formula; space group; method; result
Re₄S₂Te₃Se₃; Pm, no. 6; r²SCAN-L; density of states within about 0.4 eV of the Fermi level 0.314 states/eV per atom
Hf-V-Fe compound Hf₃VFe₄; P4/mmm, no. 123; PBEsol; net moment 0.12 μB per atom